Computed values

## InGaZnO4 (space group P2/m), Al on Ga's site next to interstitial F, Ga and Zn ordered in rows, charge +2, spin 3/2, about C1 symmetry, nucleus: Al with 5 O at 1.82 to 1.96 Å and 1 F at 1.84 Å, part of the defect, 1.96 Å from the atom with the most spin
DD-PBE0 on HSE06 geometries results
remark: the isotropic part lacks core polarization
isotropic component of the aluminum-27 hyperfine interaction: -9.68 MHz
²⁷Al anisotropic hyperfine constant b (A∥ = a + 2b): 0.65 MHz